Simulation summary

According to r2SCAN meta-GGA, a neutral W monovacancy in MoWC2 (Pmm2) (32-atom cell, from the pure elements) (remark: doubtful: it includes the strain energy of another functional's geometry) has a formation energy of 6.32 eV.
According to DFT (PBEsol), a neutral Si monovacancy (site 2 of 2) in GeSi3O8 (P-4) (24-atom cell, from the pure elements) has a formation energy of 16.71 eV.
According to vdW-DF, neutral interstitial P in Al2GaPAs2 (Pm) (24-atom cell, from the pure elements) (remark: doubtful: it includes the strain energy of another functional's geometry) has a formation energy of 3.88 eV.
According to DFT (PBE), a neutral Na monovacancy in CuNaAs (P63/mmc) (24-atom cell, from the pure elements) has a formation energy of 2.00 eV.
At the SCAN level, a neutral Nb vacancy in AlB2-type NbB2 (P6/mmm) (24-atom cell, Nb-rich) (remark: doubtful: it includes the strain energy of another functional's geometry) shows a formation energy of 1.75 eV.
According to WC, neutral interstitial S in Sb4S3Te3 (P-1) (30-atom cell, from the pure elements) (remark: doubtful: it includes the strain energy of another functional's geometry) has a formation energy of 2.19 eV.
According to AM05, a neutral Ta monovacancy (4-fold site) in Ta5Ge3 (Fmmm) (32-atom cell, Ta-rich) (remark: doubtful: it includes the strain energy of another functional's geometry) has a formation energy of 1.83 eV.
At the PET-OMat-S (machine-learned potential) level, a neutral Si monovacancy (next to 9 Ba) in Ba5Si3 (P4/ncc) (32-atom cell, Si-rich) shows a formation energy of 1.18 eV.
At the revPBE level, a neutral Pt monovacancy in a sheet of PtSe2 (36-atom cell, Pt-rich) (remark: doubtful: it includes the strain energy of another functional's geometry) shows a formation energy of 2.94 eV.
According to DFT (PBE), a neutral As monovacancy (site 5 of 6) in Al3Ga2InAs6 (Pm) (24-atom cell, from the pure elements) (remark: doubtful: it includes the strain energy of another functional's geometry) has a formation energy of 2.01 eV.
At the DFT (PBEsol) level, a neutral S monovacancy (next to 4 Pb and 2 Sn) in SnPbS2 (P-1) (32-atom cell, from the pure elements) shows a formation energy of 1.97 eV.
At the DFT (PBE) level, a neutral Ge monovacancy (site 2 of 2) in G-phase Ni16Ti6Ge7 (29-atom cell, from the pure elements) (remark: doubtful: it includes the strain energy of another functional's geometry) shows a formation energy of 1.67 eV.
According to DFT (PBEsol), a neutral Mg vacancy in perovskite KMgF3 (Pm-3m) (40-atom cell, from the pure elements) has a formation energy of 12.93 eV.
According to DFT (PBE), a neutral N monovacancy (site 1 of 3) in Ti7ZrN4 (Amm2) (24-atom cell, from the pure elements) has a formation energy of 4.28 eV.
At the MACE-MPA-0 (machine-learned potential) level, a neutral Ge vacancy in GeSi9 (I-4m2) (50-atom cell, Ge-rich) shows a formation energy of 2.47 eV.
According to PET-OMAD-S (machine-learned potential), a neutral Si monovacancy (site 1 of 2) in Ti3TaSi4 (Pmmm) (32-atom cell, from the pure elements) has a formation energy of 2.06 eV.
According to DFT-LDA, a neutral Mg monovacancy in Ga3Mg (P63/mmc) (24-atom cell, Mg-rich) (remark: doubtful: it includes the strain energy of another functional's geometry) has a formation energy of 0.61 eV.
At the DFT (PBEsol) level, a neutral Ga monovacancy (next to 1 As and 3 P) in Ga3P2As (Imm2) (30-atom cell, from the pure elements) shows a formation energy of 4.00 eV.
According to DFT (PBE), a neutral Se monovacancy (site 3 of 4) in PtSn3Se8 (P-3m1) (36-atom cell, from the pure elements) (remark: doubtful: it includes the strain energy of another functional's geometry) has a formation energy of 1.85 eV.
At the r2SCAN meta-GGA level, a neutral As monovacancy (site 3 of 4) in In5PAs4 (Cm) (30-atom cell, from the pure elements) (remark: doubtful) shows a formation energy of 2.73 eV.
At the LAK level, a neutral C monovacancy (site 3 of 4) in Ta2HfC3 (P2/m) (24-atom cell, from the pure elements) (remark: doubtful: it includes the strain energy of another functional's geometry) shows a formation energy of 1.14 eV.
According to DFT-LDA, a neutral Na vacancy (next to 4 Bi and 4 Na) in Na3Bi (Fm-3m) (32-atom cell, Bi-rich) (remark: doubtful: it includes the strain energy of another functional's geometry) has a formation energy of 0.18 eV.
At the PET-OMat-S (machine-learned potential) level, a neutral Li monovacancy (3-fold site) in PbLi8O6 (R-3) (30-atom cell, from the pure elements) shows a formation energy of 3.74 eV.
At the DFT (PBEsol) level, a neutral Sn monovacancy (site 2 of 2) in SnGe2 (P3m1) (24-atom cell, Ge-rich) (remark: doubtful: it includes the strain energy of another functional's geometry) shows a formation energy of 2.75 eV.
At the DFT (PBEsol) level, a neutral Ga-on-Al antisite in GaAlN2 (R3m) (28-atom cell, from the pure elements) shows a formation energy of 1.72 eV.
At the MS2 level, a neutral Pb monovacancy (next to 6 S) in SnPb2S2Se (P3m1) (under +1% of biaxial strain in the (0001) plane, 24-atom cell, from the pure elements) (remark: doubtful: it includes the strain energy of another functional's geometry) shows a formation energy of 0.95 eV.
According to MACE-MPA-0 (machine-learned potential), a neutral Se vacancy (next to 3 Ta) in MoTaS2Se2 (P3m1) (24-atom cell, from the pure elements) (remark: doubtful: it includes the strain energy of another functional's geometry) has a formation energy of 2.01 eV.
According to DFT (PBEsol), a neutral Si monovacancy in Ni2Si (Pnma) (24-atom cell, Ni-rich) has a formation energy of 0.67 eV.
At the DFT (PBEsol) level, a neutral Cl monovacancy in K3ClI2 (C2/m) (under +2.4% of biaxial strain in the (11-20) plane (on the ordered crystal's own axes), 24-atom cell, from the pure elements) shows a formation energy of 4.35 eV.
According to DFT (PBEsol), a neutral Au monovacancy (4-fold site) in Al2Au2Th (P4/nmm) (30-atom cell, from the pure elements) has a formation energy of 2.03 eV.
According to r2SCAN meta-GGA, a neutral O monovacancy (next to 1 Al and 1 Ta) in TaAlBa2O6 (P4/mmm) (40-atom cell, from the pure elements) has a formation energy of 6.22 eV.
At the r2SCAN meta-GGA level, a neutral O monovacancy (site 2 of 2) in HInO2 (Pmn21) (32-atom cell, from the pure elements) shows a formation energy of 4.47 eV.